[r²SCAN] InGaZnO4 with an amorphous structure, O atom (bonded to 1 In, 2 Ga and 1 Zn; 2.71 Å from the defect) at an O vacancy holding one H (charge -1; as H on metal; the missing O was bonded to 2 In and 1 Ga; nearest metals In at 1.9 Å, In at 2.5 Å, Ga at 3.1 Å, Ga at 3.7 Å and Ga at 3.8 Å) (remark: such values missed their lab check; a learned potential made the glass; it may ionize in a larger cell; metals trap two of the electrons, and in HSE06 such forms are almost never as stable as charge +1): quadrupole coupling C_Q of ¹⁷O = 3.35 MHz, field-gradient asymmetry η = 0.72